DFT results

HSE run on LuAg2GaS4 (space group I-4) finished: lowest optical phonon frequency at Γ (imaginary shown as negative) = 35.41 1/cm
HSE run on wurtzite Si0.5Ge0.5, +1.2% shear strain between [11-20] and [0001] finished: lowest optical phonon frequency at Γ (imaginary shown as negative) = 77.04 1/cm